Simulation summary

defect complex of a threefold-coordinated vacancy and an adjacent titanium impurity in HfO2 at Δμ(O) = −1.6 eV by hybrid DFT (HSE06) => thermal trap depth of the first electron 2.48 eV, effective Hubbard U of the defect 0.724 eV, binding energy 0.527 eV